{"compound": "Hf3ZrN4", "space_group": "P-6m2", "method": "r2SCAN", "ρ_calc [g/cm3]": 12.06, "energy above the lowest-energy combination of other phases [meV per atom]": 0, "cohesive energy per atom [eV per atom]": 7.43, "density of states at the Fermi level [per eV per atom]": 0.08}
{"compound": "Fe2UO6", "space_group": "P-31c", "method": "r2SCAN", "net magnetic moment μ [μB per atom]": 0.00}
{"compound": "SrOsO2N", "space_group": "P2/m", "method": "r2SCAN", "ρ_calc [g/cm3]": 8.79, "energy above the lowest-energy combination of other phases [meV per atom]": 122, "cohesive energy per atom [eV per atom]": 5.59, "density of states at the Fermi level [per eV per atom]": 0.20}
{"compound": "SrBe3O4", "space_group": "P-62c", "method": "evGW0", "calculated energy gap [eV]": 7.08}
{"compound": "Rb2Mn3S4", "space_group": "Ibam", "method": "PBE", "ρ_calc [g/cm3]": 3.54, "energy above the lowest-energy combination of other phases [meV per atom]": -103, "cohesive energy per atom [eV per atom]": 3.77, "measured": "density 3.37 g/cm³ (orthorhombic, Cs2Mn3S4 type, single crystal, pycnometry)"}
{"compound": "Cd2MnOsO6", "space_group": "P21/m", "method": "r2SCAN", "cell volume per atom [Å3/atom]": 11.2}
{"compound": "K2OsTaO6", "space_group": "Imma", "method": "a study of an altermagnet's splitting in HSE06 (with r2SCAN+rVV10's k-mesh correction)", "mean altermagnetic spin-splitting energy calculated with the HSE06 hybrid functional [eV]": 0.043}
{"compound": "plutonium diboride", "space_group": "P6/mmm", "method": "r2SCAN", "maximum magnetic moment on an individual atom [μB]": 4.21, "magnetisation μ0M [T]": 0.00, "Fermi-level spin polarization magnitude [%]": 0.0, "energy by which FM order is favored over the best competing order [meV per magnetic atom]": -122}
{"compound": "KPdCrF6", "space_group": "Pmmm", "system": "transition: Néel", "method": "PBE force theorem, Monte Carlo", "antiferromagnetic ordering temperature T_N (force theorem) [K]": 136}
{"compound": "CrOsF8", "space_group": "C2/m", "method": "r2SCAN+U", "net magnetic moment μ [μB per atom]": 0.00}
{"compound": "monoclinic trirutile CrTa2O6", "method": "r2SCAN+U+rVV10", "net magnetic moment μ [μB per atom]": 0.00}
{"compound": "Ce2Sn5Bi", "space_group": "I4/mmm", "method": "r2SCAN", "maximum magnetic moment on an individual atom [μB]": 0.98, "Fermi-level spin polarization magnitude [%]": 0.0}
{"compound": "MnFeF6", "space_group": "C2", "method": "r2SCAN+U", "cell volume per atom [Å3/atom]": 12.6}
{"compound": "V8O9", "space_group": "P-1", "method": "r2SCAN+U", "E_form [eV per atom]": -2.24}
{"compound": "RbNa2CuS2", "space_group": "I4/mmm", "method": "r2SCAN", "ρ_calc [g/cm3]": 2.66, "cohesive energy per atom [eV per atom]": 3.17}
{"compound": "K2NaTiF6", "space_group": "Fm-3m", "method": "r2SCAN", "ρ_calc [g/cm3]": 3.00, "energy above the lowest-energy combination of other phases [meV per atom]": -41, "cohesive energy per atom [eV per atom]": 4.62}
{"compound": "GdLuGa2Al4", "space_group": "P4/mmm", "method": "r2SCAN", "maximum magnetic moment on an individual atom [μB]": 7.13, "magnetisation μ0M [T]": 0.00, "Fermi-level spin polarization magnitude [%]": 0.0, "energy by which FM order is favored over the best competing order [meV per magnetic atom]": -25}
{"compound": "TiMo", "space_group": "Fd-3m", "method": "PBE", "cell volume per atom [Å3/atom]": 16.0}
{"compound": "BaSrIn2Sn2", "space_group": "P63/mmc", "method": "r2SCAN", "shear modulus μ [GPa]": 22, "Young's modulus of elasticity [GPa]": 55}
{"compound": "CuZnSiB3S8", "space_group": "P-4", "method": "r2SCAN", "E_form [eV per atom]": -0.57}
{"compound": "Tl2Ca3(CN2)4", "space_group": "C2/m", "method": "HSE06", "calculated minimum direct band gap [eV]": 2.82}
{"compound": "CsFeSiO4", "space_group": "Pna21", "method": "r2SCANh", "Eg (r2SCANh) [eV]": 4.10, "r²SCANh direct–fundamental gap difference [eV]": 0.02}
{"compound": "CsCdAs", "space_group": "P63/mmc", "system": "compare: structure", "method": "RPBE", "GGA-RPBE atomic volume [Å3/atom]": 38.88, "ΔEf (RPBE) [eV per atom]": -0.379}
{"compound": "Na5Te3", "space_group": "I4/m", "method": "HSE06", "calculated minimum direct band gap [eV]": 0.33}
{"compound": "LaMo2Al4", "space_group": "I4/mmm", "method": "r2SCAN", "cell volume per atom [Å3/atom]": 18.1}
{"compound": "TlPaF6", "space_group": "P2/m", "method": "r2SCAN", "E_form [eV per atom]": -3.56}
{"compound": "Cs3K2Ni3F11", "space_group": "P4mm", "method": "r2SCAN+U", "cell volume per atom [Å3/atom]": 16.3}
{"compound": "H4P2O3", "space_group": "P1", "method": "r2SCAN+D4", "cell volume per atom [Å3/atom]": 12.0}
{"compound": "calcite-type titanium(III) borate", "space_group": "R-3c", "system": "kelvin: 600", "method": "PBEsol+DMFT on the frontier bands at 600 K, paramagnetic", "band gap in the paramagnetic state (frontier-band DMFT) [eV]": 3.0, "single-axis long-lived local moment of the paramagnetic phase with the frontier bands treated in DMFT [μB]": 1, "instantaneous local magnetic moment along one axis from DMFT on the frontier bands [μB]": 1}
{"compound": "Lu2CS", "space_group": "R-3m", "method": "HSE06", "E_form [eV per atom]": -1.45}
{"compound": "Li7SbO6", "space_group": "R3", "method": "HSE06", "calculated minimum direct band gap [eV]": 5.74}
{"compound": "Cs3K2Co2F12", "space_group": "Pm", "method": "r2SCAN+U", "remark": "the magnetic order is undecided", "maximum magnetic moment on an individual atom [μB]": 0.86, "magnetisation μ0M [T]": 0.03, "energy by which FM order is favored over the best competing order [meV per magnetic atom]": 0.0}